Computed values

When a short-circuited W(110)/Hf₀.₅Zr₀.₅O₂(001)/W(110) capacitor with a polar Pca2_1 film (10 cation planes thick, ordered alloy, bcc W strained to fit the film, abrupt single-domain model, polarization counted from cubic fluorite, at the interface that the polarization points toward) is calculated with r²SCAN+rVV10 (remark: not checked against measurements), the interfacial separation (outermost film cations to first electrode plane) is 2.56 angstrom, the buckling of the first electrode layer is 0.32 angstrom, the Bader charge per unit area of the electrode half nearer the interface is -0.05 e/nm², the mean Bader charge on the outermost oxygen atoms of the film is -1.26 e and the maximum vertical offset Δz of the film's O from its outermost cations (positive toward the electrode) is 0.91 angstrom. We ran r²SCAN+rVV10 on the MoN/o-ZrO₂/MoN stack in short circuit ((111)-oriented Pca2_1 film, N-terminated (0001) electrodes) (6 cation planes thick, NiAs-type MoN strained to fit the film, abrupt single-domain model, polarization counted from cubic fluorite, at the interface that the polarization points toward) (remark: not checked against measurements; an electrode reconstructed; the film became distorted at an interface) and found that its interfacial separation (outermost film cations to first electrode plane) is 2.18 angstrom, its buckling of the first electrode layer is 0.16 angstrom, its Bader charge per unit area of the electrode half nearer the interface is -3.34 e/nm², its mean Bader charge on the outermost oxygen atoms of the film is -1.07 e and its maximum vertical offset Δz of the film's O from its outermost cations (positive toward the electrode) is 0.92 angstrom. We ran r²SCAN+rVV10 on a shorted capacitor of tetragonal (P4mm) PbTiO3 (001) between RuO2-ended SrRuO3(001) electrodes (17 cation planes thick, ending in PbO, at -2% biaxial strain, cubic perovskite SrRuO3 strained to fit the film, abrupt single-domain model, at the interface that the polarization points away from) (remark: not checked against measurements) and found that its interfacial separation (outermost film cations to first electrode plane) is 2.49 angstrom, its buckling of the first electrode layer is 0.14 angstrom, its Bader charge per unit area of the electrode half nearer the interface is 0.54 e/nm², its mean Bader charge on the outermost oxygen atoms of the film is -1.04 e and its maximum vertical offset Δz of the film's O from its outermost cations (positive toward the electrode) is 0.47 angstrom. When a wurtzite Al₀.₆₇Sc₀.₃₃N(0001) film sandwiched between two Pt(111) electrodes under short-circuit boundary conditions (8 cation planes thick, ordered alloy with zigzag chains of the rarer cation, fcc Pt strained to fit the film, abrupt single-domain model, with 1/3 N removed and 1/3 O added for each outermost cation at its top interface, polarized toward the top interface, at the interface that the polarization points away from) is calculated with r²SCAN+rVV10 (remark: not checked against measurements), the interfacial separation (outermost film cations to first electrode plane) is 2.57 angstrom, the buckling of the first electrode layer is 0.39 angstrom, the Bader charge per unit area of the electrode half nearer the interface is 0.57 e/nm², the mean Bader charge on the outermost nitrogen atoms of the film is -1.83 e and the maximum vertical offset Δz of the film's N from its outermost cations (positive toward the electrode) is 0.49 angstrom. When a polar orthorhombic ZrO₂(111) thin film (space group Pca2_1) with iridium (111) top and bottom electrodes shorted together (6 cation planes thick, fcc Ir strained to fit the film, abrupt single-domain model, polarization counted from cubic fluorite, at the interface that the polarization points away from) is calculated with r²SCAN+rVV10 (remark: not checked against measurements), the interfacial separation (outermost film cations to first electrode plane) is 2.92 angstrom, the buckling of the first electrode layer is 0.09 angstrom, the Bader charge per unit area of the electrode half nearer the interface is 0.85 e/nm², the mean Bader charge on the outermost oxygen atoms of the film is -1.21 e and the maximum vertical offset Δz of the film's O from its outermost cations (positive toward the electrode) is 0.98 angstrom. When a wurtzite-type Al₀.₆₇Sc₀.₃₃N(0001) capacitor with N-terminated TaN(111) electrodes at zero bias (8 cation planes thick, ordered alloy with zigzag chains of the rarer cation, rock-salt TaN strained to fit the film, abrupt single-domain model, at the interface that the polarization points toward) is calculated with r²SCAN+rVV10 (remark: not checked against measurements; the electrode is strained by up to 5.4%; an electrode reconstructed), the interfacial separation (outermost film cations to first electrode plane) is 1.98 angstrom, the buckling of the first electrode layer is 0.08 angstrom, the Bader charge per unit area of the electrode half nearer the interface is -4.09 e/nm², the mean Bader charge on the outermost nitrogen atoms of the film is -2.22 e and the maximum vertical offset Δz of the film's N from its outermost cations (positive toward the electrode) is -0.48 angstrom. When a Pca21 HfO₂(001) capacitor with SrO-terminated SrVO₃(001) electrodes under short-circuit boundary conditions (8 cation planes thick, cubic perovskite SrVO3 strained to fit the film, abrupt single-domain model, polarization counted from cubic fluorite, at the interface that the polarization points toward) is calculated with r²SCAN+rVV10 (remark: not checked against measurements; the electrode is strained by up to 7.2%), the interfacial separation (outermost film cations to first electrode plane) is 2.31 angstrom, the buckling of the first electrode layer is 0.60 angstrom, the Bader charge per unit area of the electrode half nearer the interface is -1.37 e/nm², the mean Bader charge on the outermost oxygen atoms of the film is -1.34 e and the maximum vertical offset Δz of the film's O from its outermost cations (positive toward the electrode) is 0.25 angstrom. When a wurtzite AlN(0001) film sandwiched between two Al(111) electrodes under short-circuit boundary conditions (8 cation planes thick, fcc Al strained to fit the film, abrupt single-domain model, at the interface that the polarization points away from) is calculated with r²SCAN+rVV10 (remark: not checked against measurements; an electrode reconstructed), the interfacial separation (outermost film cations to first electrode plane) is 2.85 angstrom, the buckling of the first electrode layer is 2.01 angstrom, the Bader charge per unit area of the electrode half nearer the interface is 6.88 e/nm², the mean Bader charge on the outermost nitrogen atoms of the film is -2.41 e and the maximum vertical offset Δz of the film's N from its outermost cations (positive toward the electrode) is 0.61 angstrom.